Simulation summary

At the PBEsol+DMFT level, a copper-on-boron substitution in Mg3BN3 (No. 194) (1 out of 6) shows a largest local d moment surviving at long times in the paramagnet of 0.014 μ_B and a maximum short-time (τ = 0) d-shell moment of 0.342 μ_B.
According to PBEsol, Ta3Nb2Te4 (Cm) has a calculated band-gap energy of 0.00 eV.
According to optPBE-vdW, Zn substituting for V in Ni3V2O8 (Cmce) (1 in 4) has a total magnetic moment per cell of 8.999 μ_B and a largest atomic spin magnetic moment of 1.425 μ_B.
According to optPBE-vdW, the (110) surface of V2NbTa2C5 (I4/mmm) (8.7 Å film) has a work function of 4.01 eV.
At the HSE06 level, the Ge(P) defect (site 2 of 2) in GaAl₆P₄As₃ (Imm2, orthorhombic) (1 of 8 replaced) (remark: doubtful) shows a total magnetic moment per cell of 0.500 μ_B and a largest atomic spin magnetic moment of 0.103 μ_B.
According to LDA (VWN), Mo₂GeSi₃ (110) (P4mm, tetragonal) (9.1-Å-thick slab) has an average DOS within approximately ±0.2 eV of the Fermi level of 0.482 states/eV per atom.
At the PBEsol+SOC level, a (10-10) film of CoSn (about 10 Å thick) shows a work function of 4.32 eV.
At the r2SCAN level, the (110) surface of Ni3CuAl2 (P4/mmm) (6.1 Å film) shows a work function of 4.96 eV.
According to TASK, Cs₂PbBr₄ (cesium lead bromide) (C2/m, monoclinic) has a hole effective mass (harmonic mean over directions) of 2.323 m0.
At the HSE06 level, a neutral H vacancy (1-fold site) in K3MnH5 (I4/mcm) (36-atom cell, from the pure elements) (remark: not the ground state; doubtful: it includes the strain energy of another functional's geometry) shows an energy of formation of 1.34 eV.
At the HSE06 level, the (11-20) surface of IrRh2Ni2Al5 (R3m) (4.2 Å film) shows a calculated band-gap energy of 0.00 eV.
According to r2SCAN+SOC, the (100) face of Hf-Al compound Hf₃Al₂ (P4₂/mnm, tetragonal) (3.7-Å-thick slab) (remark: doubtful: it includes the strain energy of another functional's geometry) has a surface energy γ of 2.18 J/m².
At the r2SCAN+D3(BJ) level, YTaN₂O (110) (Pmc2₁, orthorhombic) (12.5-Å-thick slab) shows an electron affinity χ of 3.30 eV.
At the PET-MAD-S 1.6 (machine-learned potential) level, K₅H₄F (100) (Immm, orthorhombic) (3.9-Å-thick slab) shows a surface energy γ of 0.34 J/m².
According to rVV10, Ga₅Al₃TeSe₇ (P3m1, trigonal) has a bulk elastic modulus of 31 GPa.
According to r2SCAN, FeB-type zirconium monogermanide has an a-axis length of 7.110 Å, a unit-cell parameter b of 3.908 Å and a c of 5.414 Å.